formula & case & functional & remark & share of the conduction band edge on V [%] & spin splitting of the conduction band edge (minority minus majority) [eV] \\
\hline
F-43m SiGe host with vanadium incorporated at 1.56% of the silicon lattice positions (3.7×10²⁰ cm⁻³) & periodically doped ordered alloy, neutral impurities, r2SCAN cell parameters from before doping, excluding SOC & LAK on r2SCAN geometries & not checked against measurements & 6.9 & 0.007 \\